Zr3TiO8 [Fmm2], Hf substituting for Zr (4-fold site), 1 in 6; LAK (remark: doubtful: it includes the strain energy of another functional's geometry); substitution energy -0.30 eV
MnCu2Ga [Fm-3m]; PBEsol; lattice constant a 5.843 Å
tetragonal LaAuBi<sub>2</sub> [P4/nmm, no. 129], lanthanum-site barium, sublattice concentration 1/8; PBEsol; density of states within about 0.4 eV of the Fermi level 0.462 states/eV per atom
hexagonal IrCo<sub>9</sub> [P-6m2, no. 187], cobalt-site nickel (site 4 of 5), 11.1% Ni-doped; r2SCAN; density of states within about 0.4 eV of the Fermi level 0.832 states/eV per atom; spin polarisation near the Fermi level -56.74 %; net spin moment of the cell 15.68 μB; largest spin moment on one atom 1.973 μB